Task: estimate the HSE06 result for O_i in the interface region of Al<sub>2</sub>O<sub>3</sub> on As-terminated In<sub>0.5</sub>Ga<sub>0.5</sub>As(001) (0.4 Å into the In0.5Ga0.5As from interface 1, the upper As-terminated (001) face of In0.5Ga0.5As against Al2O3, bonded to 3 Al at charge 0, bonded to 3 Al at charge -2) (remark: one site in one model; the glass itself may hold the carrier; the defect moves or rebonds away from this site; its depth differs with its charge; this method missed its lab check).
Answer: -1/-2 trap level above the In<sub>0.5</sub>Ga<sub>0.5</sub>As valence band edge 0.50 eV, distance below the In<sub>0.5</sub>Ga<sub>0.5</sub>As CBM of the Fermi level at which charge states -1 and -2 have equal formation energy 0.02 eV, (-1/-2) charge transition level above the a-Al<sub>2</sub>O<sub>3</sub> VBM 4.52 eV and depth of the (-1/-2) defect level below the conduction band edge of amorphous Al<sub>2</sub>O<sub>3</sub> 0.92 eV